DFT results

[r2SCAN] Pb at the bcc Mo Σ5 (210)[001] symmetric tilt GB, solute on the most highly compressed Mo site, 0.89 nm² of boundary per solute atom (remark: this method missed its lab check): E_seg vs. substitutional solute in bulk Mo (E_seg < 0: segregation favored) = -0.62 eV